DFT results

TiC (Fm-3m, No. 225), Mg substitutional on Ti (Mg_Ti), rich limits set by the pure elements or spontaneous vacancies, ignoring other compounds / optB86b-vdW on r2SCAN geometries (remark: not checked against measurements) / E_sol(Mg), Ti-rich, μ_Mg = E_bulk(Mg) 3.53 eV / E_sol(Mg), C-rich, μ_Mg = E_bulk(Mg) 2.67 eV
VN (P-6m2, No. 187), Al substitutional on N (Al_N), rich limits set by the pure elements or spontaneous vacancies, ignoring other compounds / DFT-r2SCAN (remark: not checked against measurements; a structure wasn't relaxed in its final electronic state) / E_sol(Al), V-rich, μ_Al = E_bulk(Al) 7.08 eV / E_sol(Al), N-rich, μ_Al = E_bulk(Al) 9.79 eV